Within r²SCAN, sodium gallate (NaGaO₂) [R3̄m] is found to have an enthalpy of formation of -2.05 eV per atom.
Within r2SCAN+D4, sanmartinite (zinc tungstate) is found to have an enthalpy of formation of -2.17 eV per atom. Experiment gives it a formation enthalpy of -294.6 kcal/mol (sanmartinite, 298 K).
Within r²SCAN, Mg(IO3)2 [P21] is found to have an enthalpy of formation of -0.98 eV per atom.
Within r2SCAN+rVV10, KBaPt₃Sb₃ [P6̄] is found to have an enthalpy of formation of -0.45 eV per atom.
inverse perovskite Ba₃PbO was studied in r²SCAN, where its enthalpy of formation equals -1.61 eV per atom.
Within r²SCAN, Ba₂CuO₃ [Immm] is found to have an enthalpy of formation of -2.19 eV per atom.
Sr₃Ge₂O₇ [I4/mmm] was studied in r²SCAN, where its enthalpy of formation equals -2.58 eV per atom.
Within r²SCAN, Mg₃Pd [P6₃/mmc] is found to have an enthalpy of formation of -0.39 eV per atom.
Ba₃PN [Pnma] was studied in r2SCAN+rVV10, where its enthalpy of formation equals -0.98 eV per atom.
Within vdW-DF-cx, Rb₂GeCl₆ [Fm3̄m] is found to have an enthalpy of formation of -1.58 eV per atom.
Within r2SCAN+rVV10, ThOs [Cmcm] is found to have an enthalpy of formation of -0.26 eV per atom.
Within r2SCAN+U, Sr2MnFeO6 [P4/mmm] is found to have an enthalpy of formation of -2.37 eV per atom.
Within r²SCAN, Ba₄Al₂Hf₂O₁₁ [P6₃/mmc] is found to have an enthalpy of formation of -3.41 eV per atom.
Within GGA-PBEsol, AgInSn₂S₆ [C2/m] is found to have an enthalpy of formation of -0.42 eV per atom.
BaSrCu4 [P6/mmm] was studied in r²SCAN, where its enthalpy of formation equals -0.01 eV per atom.
indium antimonate (InSbO₄) [I4₁md] was studied in optB86b-vdW, where its enthalpy of formation equals -1.58 eV per atom.
Within r2SCAN+D4, CdCl2 [P-31m] is found to have an enthalpy of formation of -1.39 eV per atom. Experimentally, CdCl2 (CdCl2 type, R-3m) has a formation enthalpy of -93.6 kcal/mol (298 K).
Within r²SCAN, Ca2TiO4 [P21/c] is found to have an enthalpy of formation of -3.36 eV per atom.
yttrium nitride (YN) [P6₃/mmc] was studied in r²SCAN, where its enthalpy of formation equals -1.60 eV per atom. As measured, YN (fcc, Fm-3m) has a formation enthalpy of -71.5 kcal/mol (298 K).
Within r²SCAN, SrAlGeH [P3m1] is found to have an enthalpy of formation of -0.61 eV per atom.
Within r2SCAN+rVV10, LuZrTe [P4/nmm] is found to have an enthalpy of formation of -0.85 eV per atom.
Within r2SCAN+rVV10, HfPtPb [Cmcm] is found to have an enthalpy of formation of -0.54 eV per atom.
Within r2SCAN+rVV10, LiCe₂N₃ [Immm] is found to have an enthalpy of formation of -1.41 eV per atom.
Within r²SCAN, Ti₂WAl₂C₄ [P6̄m2] is found to have an enthalpy of formation of -0.51 eV per atom.